{"formula": "3C-SiC", "case": "point defect Fe_i, charge q = 0, 2S = 2, n_def = 1×10²⁰ cm⁻³", "xc": "r2SCAN + T-matrix and Boltzmann transport", "remark": "this method missed its lab check; leaves out scattering by the defect's spin or reorientation; may not be converged in the phonon mesh", "phonon thermal conductivity at 300 K including only the defect's force-constant perturbation and not its mass [W/m-K]": 252}
{"formula": "alpha-GaN", "case": "point defect Mg_Ga, defects of charge -1 at 1×10²⁰ cm⁻³, no scattering by free electrons or holes, mean over crystal directions", "xc": "HSE06 (partly with r2SCAN force constants) + T-matrix and Boltzmann transport", "remark": "the same calculation in r2SCAN missed its lab check on dopants that give free carriers", "phonon thermal conductivity at 300 K with the defect's mass mismatch but unchanged force constants [W/m-K]": 178}
{"formula": "GaInZnO4", "sg": "R3m, No. 160", "case": "zinc vacancies, ordered host, defect charge -2, carrier scattering of phonons omitted, direction-averaged", "xc": "PBEsol (partly with r2SCAN force constants) + T-matrix and Boltzmann transport", "remark": "the same calculation in r2SCAN missed its lab check on dopants that give free carriers; the defect's scattering is probably a little low; the real, disordered material conducts heat much less well; a lower structure may have been missed; this charge state may not be the stable one", "κph (T = 300 K, n_def = 1 × 10¹⁷ cm⁻³) [W/m-K]": 23.2, "phonon thermal conductivity at 300 K and a defect density of 1 × 10¹⁸ cm⁻³ [W/m-K]": 23.1, "κph (T = 300 K, n_def = 1 × 10¹⁹ cm⁻³) [W/m-K]": 22.2, "κ_latt(300 K) at a defect concentration of 1×10²⁰ cm⁻³ [W/m-K]": 17.4, "phononic thermal conductivity at 300 K with 1 × 10²¹ defects per cubic centimetre [W/m-K]": 8.95}
{"formula": "C", "sg": "Fd-3m, No. 227", "case": "point defect Sb_C, charge state +1, free-carrier scattering neglected", "xc": "HSE06 (partly with r2SCAN force constants) + T-matrix and Boltzmann transport", "remark": "the same calculation in r2SCAN missed its lab check on dopants that give free carriers; from a small supercell, whose images affect the defect strongly", "κph (T = 300 K, n_def = 1 × 10¹⁷ cm⁻³) [W/m-K]": 2580, "phonon thermal conductivity at 300 K and a defect density of 1 × 10¹⁸ cm⁻³ [W/m-K]": 2360, "κph (T = 300 K, n_def = 1 × 10¹⁹ cm⁻³) [W/m-K]": 1560, "κ_latt(300 K) at a defect concentration of 1×10²⁰ cm⁻³ [W/m-K]": 503}
{"formula": "α-Ga2O3", "sg": "R-3c", "case": "averaged over directions", "xc": "PBEsol (partly with r2SCAN force constants) + Boltzmann transport (3- and 4-phonon and isotope scattering)", "remark": "not checked against measurements", "LTC at 300 K with a 20 nm boundary MFP [W/m-K]": 5.75, "LTC at 300 K with a 100 nm boundary MFP [W/m-K]": 8.86, "LTC at 300 K with a 1000 nm boundary MFP [W/m-K]": 12.9}
{"formula": "tetragonal rutile SnO2", "case": "vanadium at the tin position, defects of charge +1 at 1×10²⁰ cm⁻³, no scattering by free electrons or holes, mean over crystal directions", "xc": "PBEsol (partly with r2SCAN force constants) + T-matrix and Boltzmann transport", "remark": "the same calculation in r2SCAN missed its lab check on dopants that give free carriers; the defect's scattering is probably a little low; the change in the bonds probably reaches beyond the atoms calculated", "LTC at 300 K with a 20 nm boundary MFP [W/m-K]": 9.26, "LTC at 300 K with a 100 nm boundary MFP [W/m-K]": 16.1, "LTC at 300 K with a 1000 nm boundary MFP [W/m-K]": 23.8}
{"formula": "zinc-blende BP", "sg": "F-43m", "case": "O on P's site, charge -1, O relaxed off the site, no free-carrier scattering", "xc": "r2SCAN + T-matrix and Boltzmann transport", "remark": "this method missed its lab check on dopants that give free carriers", "κph (T = 300 K, n_def = 1 × 10¹⁷ cm⁻³) [W/m-K]": 470, "phonon thermal conductivity at 300 K and a defect density of 1 × 10¹⁸ cm⁻³ [W/m-K]": 449, "κph (T = 300 K, n_def = 1 × 10¹⁹ cm⁻³) [W/m-K]": 339, "κ_latt(300 K) at a defect concentration of 1×10²⁰ cm⁻³ [W/m-K]": 157, "phononic thermal conductivity at 300 K with 1 × 10²¹ defects per cubic centimetre [W/m-K]": 53.3}
{"formula": "w-AlN", "case": "bismuth replacing aluminum, uncharged defects at 1E20/cm3, mean over crystal directions", "xc": "r2SCAN + T-matrix and Boltzmann transport", "remark": "this method missed its lab check", "LTC at 300 K with a 20 nm boundary MFP [W/m-K]": 27.4, "LTC at 300 K with a 100 nm boundary MFP [W/m-K]": 53.3, "LTC at 300 K with a 1000 nm boundary MFP [W/m-K]": 74.1}
{"formula": "wurtzite ZnO", "sg": "P63mc, No. 186", "case": "point defect Ti_Zn, defects of charge +2 at 1×10²⁰ cm⁻³, no scattering by free electrons or holes, mean over crystal directions", "xc": "r2SCAN + T-matrix and Boltzmann transport", "remark": "this method missed its lab check on dopants that give free carriers; the defect's scattering is probably a little low", "LTC at 300 K with a 20 nm boundary MFP [W/m-K]": 9.33, "LTC at 300 K with a 100 nm boundary MFP [W/m-K]": 17.3, "LTC at 300 K with a 1000 nm boundary MFP [W/m-K]": 27.5}
{"formula": "wurtzite BeO", "case": "point defect Li_Be, defects of charge -1 at 1×10²⁰ cm⁻³, no scattering by free electrons or holes, mean over crystal directions", "xc": "PBEsol (partly with r2SCAN force constants) + T-matrix and Boltzmann transport", "remark": "the same calculation in r2SCAN missed its lab check on dopants that give free carriers; the defect's scattering is probably a little low", "κL (300 K, defect IFC perturbation only) [W/m-K]": 236}
{"formula": "BN", "sg": "F-43m, No. 216", "case": "point defect Zr_B, 1×10²⁰ cm⁻³ of defects in the +1 charge state, neglecting phonon-carrier scattering", "xc": "r2SCAN + T-matrix and Boltzmann transport", "remark": "this method missed its lab check on dopants that give free carriers; the defect's scattering is probably a little low", "κL (300 K, defect IFC perturbation only) [W/m-K]": 297}
{"formula": "zincblende InAs", "sg": "F-43m, No. 216", "case": "point defect Te_As, 1×10²⁰ cm⁻³ of defects in the +1 charge state, neglecting phonon-carrier scattering", "xc": "HSE06 (partly with r2SCAN force constants) + T-matrix and Boltzmann transport", "remark": "the same calculation in r2SCAN missed its lab check on dopants that give free carriers; the defect's scattering is probably a little low", "κL (300 K, defect IFC perturbation only) [W/m-K]": 22.0}
{"formula": "cubic In2O3", "case": "point defect B_In, In site with C2 symmetry, neutral charge state, off-site B resembling an interstitial-vacancy pair, defect concentration 1×10²⁰ cm⁻³", "xc": "PBEsol (partly with r2SCAN force constants) + T-matrix and Boltzmann transport", "remark": "the same calculation in r2SCAN missed its lab check", "LTC at 300 K with a 20 nm boundary MFP [W/m-K]": 2.88, "LTC at 300 K with a 100 nm boundary MFP [W/m-K]": 4.25, "LTC at 300 K with a 1000 nm boundary MFP [W/m-K]": 6.70}
{"formula": "β-Si3N4", "case": "point defect As_i, q = +2, S = 1/2, n_def = 1 × 10²⁰ cm⁻³, no scattering by free electrons or holes", "xc": "HSE06 (partly with r2SCAN force constants) + T-matrix and Boltzmann transport", "remark": "the same calculation in r2SCAN missed its lab check on dopants that give free carriers; the defect's scattering is probably a little low; leaves out scattering by the defect's spin or reorientation; this method makes the pure crystal's conductivity far too high; rough, as an atom is too loosely held to be harmonic", "300 K lattice thermal conductivity k⊥c [W/m-K]": 87.4, "phonon thermal conductivity parallel to the c-axis at T = 300 K [W/m-K]": 187}
{"formula": "zinc-blende AlAs", "sg": "F-43m", "case": "V on Al's site, neutral, 2 unpaired electrons, 1e20 defects/cm³", "xc": "HSE06 (partly with r2SCAN force constants) + T-matrix and Boltzmann transport", "remark": "the same calculation in r2SCAN missed its lab check; leaves out scattering by the defect's spin or reorientation", "LTC at 300 K with a 20 nm boundary MFP [W/m-K]": 8.10, "LTC at 300 K with a 100 nm boundary MFP [W/m-K]": 19.1, "LTC at 300 K with a 1000 nm boundary MFP [W/m-K]": 38.3}
{"formula": "zinc-blende GeSi", "sg": "F-43m", "case": "Hf on Si's site, ordered model, neutral, 1e20 defects/cm³", "xc": "HSE06 (partly with r2SCAN force constants) + T-matrix and Boltzmann transport", "remark": "the same calculation in r2SCAN missed its lab check; from a small supercell, whose images affect the defect strongly; the real, disordered material conducts heat much less well", "phonon thermal conductivity at 300 K with the defect's mass mismatch but unchanged force constants [W/m-K]": 46.0, "κL (300 K, defect IFC perturbation only) [W/m-K]": 41.5}
{"formula": "MgO", "sg": "Fm-3m", "case": "Ni on Mg's site, charge +2, no free-carrier scattering, 1e20 defects/cm³", "xc": "PBEsol (partly with r2SCAN force constants) + T-matrix and Boltzmann transport", "remark": "the same calculation in r2SCAN missed its lab check on dopants that give free carriers; the defect's scattering is probably a little low", "LTC at 300 K with a 20 nm boundary MFP [W/m-K]": 17.0, "LTC at 300 K with a 100 nm boundary MFP [W/m-K]": 26.6, "LTC at 300 K with a 1000 nm boundary MFP [W/m-K]": 35.6}
{"formula": "zincblende GaSb", "sg": "F-43m, No. 216", "case": "point defect P_Ga, uncharged defects, concentration 1×10^20 cm^-3", "xc": "PBEsol (partly with r2SCAN force constants) + T-matrix and Boltzmann transport", "remark": "the same calculation in r2SCAN missed its lab check; rough, as its electronic state depends on the k-points; the host's gap nearly or wholly closes in this functional; the force constants are rough", "LTC at 300 K with a 20 nm boundary MFP [W/m-K]": 3.09, "LTC at 300 K with a 100 nm boundary MFP [W/m-K]": 5.32, "LTC at 300 K with a 1000 nm boundary MFP [W/m-K]": 7.79}
{"formula": "cubic BAs", "sg": "F-43m, cubic", "case": "Cu replacing B, 1E20 defects/cc, defect charge -2, free-carrier scattering off", "xc": "PBEsol (partly with r2SCAN force constants) + T-matrix and Boltzmann transport", "remark": "the same calculation in r2SCAN missed its lab check on dopants that give free carriers", "phonon thermal conductivity at 300 K with the defect's mass mismatch but unchanged force constants [W/m-K]": 275, "κL (300 K, defect IFC perturbation only) [W/m-K]": 185}
{"formula": "alpha-Al2O3", "sg": "R-3c, No. 167", "case": "point defect Cl_O, defects of charge +1 at 1×10²⁰ cm⁻³, no scattering by free electrons or holes, mean over crystal directions", "xc": "r2SCAN + T-matrix and Boltzmann transport", "remark": "this method missed its lab check on dopants that give free carriers", "phonon thermal conductivity at 300 K with the defect's mass mismatch but unchanged force constants [W/m-K]": 37.9}
{"formula": "wurtzite InN", "case": "point defect Sn_In, defects of charge +1 at 1×10²⁰ cm⁻³, no scattering by free electrons or holes, mean over crystal directions", "xc": "HSE06 (partly with r2SCAN force constants) + T-matrix and Boltzmann transport", "remark": "the same calculation in r2SCAN missed its lab check on dopants that give free carriers; the defect's scattering is probably a little low", "LTC at 300 K with a 20 nm boundary MFP [W/m-K]": 12.3, "LTC at 300 K with a 100 nm boundary MFP [W/m-K]": 32.9, "LTC at 300 K with a 1000 nm boundary MFP [W/m-K]": 71.1}
{"formula": "zincblende AlP", "sg": "F-43m, No. 216", "case": "point defect C_Al, 1×10²⁰ cm⁻³ of defects in the +1 charge state, neglecting phonon-carrier scattering", "xc": "r2SCAN + T-matrix and Boltzmann transport", "remark": "this method missed its lab check on dopants that give free carriers", "phonon thermal conductivity at 300 K with the defect's mass mismatch but unchanged force constants [W/m-K]": 92.2}
{"formula": "monoclinic ZrO2", "case": "point defect Mg_Zr, defects of charge -2 at 1×10²⁰ cm⁻³, no scattering by free electrons or holes, mean over crystal directions", "xc": "PBEsol (partly with r2SCAN force constants) + T-matrix and Boltzmann transport", "remark": "the same calculation in r2SCAN missed its lab check on dopants that give free carriers; the defect's scattering is probably a little low; the host's anharmonic force constants fit less well than usual", "κL (300 K, defect IFC perturbation only) [W/m-K]": 8.69}
{"formula": "diamond cubic Si", "sg": "Fd-3m, No. 227", "case": "point defect Ta_Si, q = -1, 2S = 2, no scattering by free electrons or holes", "xc": "PBEsol (partly with r2SCAN force constants) + T-matrix and Boltzmann transport", "remark": "the same calculation in r2SCAN missed its lab check on dopants that give free carriers; leaves out scattering by the defect's spin or reorientation; from a small supercell, whose images affect the defect strongly", "κph (T = 300 K, n_def = 1 × 10¹⁷ cm⁻³) [W/m-K]": 129, "phonon thermal conductivity at 300 K and a defect density of 1 × 10¹⁸ cm⁻³ [W/m-K]": 119, "κph (T = 300 K, n_def = 1 × 10¹⁹ cm⁻³) [W/m-K]": 91.4, "κ_latt(300 K) at a defect concentration of 1×10²⁰ cm⁻³ [W/m-K]": 44.2}